Calculated properties

Calculations on the vacancy–H complex (V<sub>Al</sub>–H<sub>i</sub>) in theta-Al<sub>2</sub>O<sub>3</sub> (charge -1, spin 1/2, on the Al site with 4 O at a mean 1.77 Å, about Cs symmetry, nucleus: Al with 4 O at 1.75 to 1.80 Å, 3.13 Å from the atom with the most spin, mean of 2 alike) with DD-PBE0 on HSE06 geometries (remark: the isotropic part lacks core polarization) yield a ²⁷Al isotropic hyperfine coupling constant of -1.08 MHz and a ²⁷Al dipolar hyperfine coupling b (A<sub>∥</sub> = a<sub>iso</sub> + 2b) of 0.59 MHz.